Computed values

Cu2MoO4 (Fddd), (001) surface | r2SCAN | ionisation energy: 5.5 eV
Al1 Co2 Si2 (P-3m1, No. 164), Se_i | r2SCAN (remark: with one Al atom pushed out of its site) | V(host + one Se atom) − V(host): 12.2 Å^3
(111) Ru1 Si24 Ta11 surface (C2, No. 5) | PBEsol | specific surface energy: 2.1 J m-2
In2 Pr1 Rh1 (Cmcm, No. 63) | r2SCAN | shear modulus: 29 GPa | E: 79 GPa
zinc-blende GaN (F-43m) | the study of doping limits (r²SCAN, against HSE06's band edges) | EC − EF at the n-type doping limit: -1.51 eV | p-type pinning energy relative to the VBM: 0.10 eV
beta-SnS, Ga_i | r²SCAN+rVV10, against HSE06's band edges | deepest defect level measured from the nearest band edge: 0.24 eV
Ir1 Mn1 O4 (I41md, No. 109) | r²SCAN+rVV10 | magnetic moment: 0.0 μB/atom
NiVTe2 (P-3m1), (01-12) surface | r2SCAN | specific surface energy: 0.5 J m-2
O48 Ru15 Sn1 Y16 (P-1, No. 2) | r2SCAN | E_form: -2.5 eV/atom
Li5 Mn2 Ni3 O10 (P-1, No. 2) | r²SCAN+U | shear modulus: 91 GPa | E: 225 GPa
Fe4 Gd1 O12 Y3 (Pm, No. 6) | HSE06 | calculated band-gap energy: 3.6 eV
C6 Hf1 Zr5 (C2/m, No. 12) | revTPSS | magnetic moment: 0.0 μB/atom
Cu8 Ni1 O16 Sr7 (Cm, No. 8) | r²SCAN+U | E_form: -1.8 eV/atom
Cr1 F6 In3 (Pmn21, No. 31) | r²SCAN+U | calculated band-gap energy: 1.7 eV
MnTiO3-I | HSE06, on the structure from r²SCAN+U | optical dielectric constant: 5.06
Ti3GaN (Cmcm), (130) surface | r2SCAN | energy of fluorine adsorption with the regularized-restored SCAN (r²SCAN) functional: -2.735 eV